Simulation summary

Compound; Symmetry; Method; Result
LaIn3Bi2; C2/c; r²SCAN+rVV10; "closest In–In contact distance 3.01 angstrom; In–Bi nearest-neighbor distance 3.03 angstrom; La–In nearest-neighbor distance 3.36 angstrom"
Ba2Sr7; P-3m1; DFT-r2SCAN; "closest Sr–Sr contact distance 4.16 angstrom; Ba–Sr nearest-neighbor distance 4.23 angstrom"